When a Zn atom (bonded to 4 O; 3.16 Å from the defect) at an O vacancy (charge +2; the missing O was bonded to 1 In and 3 Zn; nearest metals Zn at 2.2 Å, In at 2.4 Å, Zn at 2.8 Å, Ga at 3.0 Å and Zn at 3.0 Å) in amorphous In-Ga-Zn oxide (In:Ga:Zn = 1:3:6) is calculated with DFT-r2SCAN (remark: such values missed their lab check; a learned potential made the glass), the C_Q(⁶⁷Zn) is 24.5 MHz and the η (EFG) is 0.27.
When substitutional vanadium on the Ga site in IGZO in P2/m (ordered cations, spin moment of 0 μB in the +2 charge state and 1 μB in the +1 charge state) is calculated with DFT-r2SCAN (remark: such barriers missed their lab check, and real ones can be far lower), the hole capture barrier Eb (classical, CCD, initial charge state q = +1) is 0.01 eV.
We ran optB88-vdW//rev-vdW-DF2 on the CH3NH2* fragmentation step giving CH3* + NH2* on an Mo(110) slab (remark: not checked against measurements) and found that its reaction energy E_rxn, non-interacting separate adsorbates is -1.15 eV.
When untwisted bilayer WSe2 with stacking sequence AbA-AbA (under +1% biaxial strain, stacking listed bottom to top, anions in uppercase) is calculated with optB86b-vdW (remark: not checked against measurements; sensitive to the choice of valence shells), the total energy minus that of the AbA BcB stacking sequence is 74.15 meV per unit cell and the interlayer distance between facing atomic planes is 3.801 Å.
We ran DFT-r2SCAN on an O atom (bonded to 4 Zn; 3.66 Å from the defect) at interstitial H (charge +1; as a hydroxyl; nearest metals Zn at 2.3 Å, Zn at 2.4 Å, Zn at 2.5 Å, Zn at 2.6 Å and In at 2.7 Å) in amorphous In-Ga-Zn oxide (In:Ga:Zn = 1:1:4) (remark: not checked against measurements; a learned potential made the glass; without the cell's charged background, about 0.2 eV higher per unit of positive charge; with the core hole its sign may differ) and found that its ΔEB(O 1s, initial state) with respect to the pristine-film O average is 0.03 eV and its initial-state ΔBE(O 1s) vs. the same atom without the defect is 0.00 eV.
When a surface Si atom (bonded to 3 Co and 2 Si, and to N of the adsorbate; level with the adsorbate-free surface's top heavy atom; one of 3 alike) beside intact adsorbed Ti(NMe2)4 on bare CoSi2(111), ending in a Si-Co-Si trilayer (coverage 0.91 per nm²) is calculated with PBEsol ΔSCF on r2SCAN+rVV10 geometries (remark: its lab check passed, but had no case like this), the EB(Si 2p3/2) (EF = 0, calibrated to one experimental line) is 99.56 eV and the Si 2p3/2 chemical shift referenced to the substrate's own Si 2p3/2 line is -0.01 eV.
When the gas-phase dissociative ionization e⁻ + MoCl3(PMe3) → MoCl3⁺ + PMe3 + 2 e⁻ is calculated with ωB97M-V//ωB97X-D3(BJ) (remark: not checked against measurements; a ground state's spin is unsure), the thermodynamic threshold energy at 0 K is 10.55 eV.
When an O atom (bonded to 2 Ga and 1 Zn; 3.02 Å from the defect) at an O vacancy (charge 0; the missing O was bonded to 2 Ga and 1 Zn; nearest metals Ga at 1.6 Å, Ga at 1.7 Å, Zn at 1.8 Å, Ga at 3.7 Å and Zn at 3.9 Å) in amorphous In-Ga-Zn oxide (In:Ga:Zn = 1:3:2) is calculated with LAK on r2SCAN geometries (remark: such values missed their lab check; a learned potential made the glass), the ¹⁷O QCC (C_Q) is 4.66 MHz.